According to rev-vdW-DF2, HoSCl (Pmmn, orthorhombic) (-0.75% strain applied along the [001] axis) has a longest distance from Ho to its first shell of neighbours of 2.737 Å and a mean transverse strain of 0.079 %.